* monoclinic NbO6Sr2Zn (C2/m): DFT-r2SCAN Drude plasma energy ħΩ_p 2.24 eV, Fermi-surface rms average of vF 2.91 ×10⁵ m/s, bulk resistivity × electron mean free path 32.6 ×10⁻¹⁶ Ω m², lowest plasma frequency ωp 2.19 eV, largest principal value of ωp 2.29 eV, ρλ along the most favorable axis 31.3 ×10⁻¹⁶ Ω m²
* orthorhombic EuPdTl2 (Cmcm): DFT-r2SCAN Drude plasma energy ħΩ_p 4.16 eV, Fermi-surface rms average of vF 5.21 ×10⁵ m/s, bulk resistivity × electron mean free path 16.1 ×10⁻¹⁶ Ω m², lowest plasma frequency ωp 4.00 eV, largest principal value of ωp 4.43 eV, ρλ along the most favorable axis 13.9 ×10⁻¹⁶ Ω m²
* tetragonal Cu2MgPd5 (I4/mmm): DFT-r2SCAN Drude plasma energy ħΩ_p 5.81 eV, Fermi-surface rms average of vF 5.36 ×10⁵ m/s, bulk resistivity × electron mean free path 8.84 ×10⁻¹⁶ Ω m², lowest plasma frequency ωp 5.31 eV, largest principal value of ωp 6.04 eV, ρλ along the most favorable axis 7.85 ×10⁻¹⁶ Ω m²
* Ta2VRu3 (Pmma): DFT-r2SCAN Drude plasma energy ħΩ_p 4.23 eV, Fermi-surface rms average of vF 4.20 ×10⁵ m/s, bulk resistivity × electron mean free path 12.1 ×10⁻¹⁶ Ω m², lowest plasma frequency ωp 2.41 eV, largest principal value of ωp 5.13 eV, ρλ along the most favorable axis 8.55 ×10⁻¹⁶ Ω m²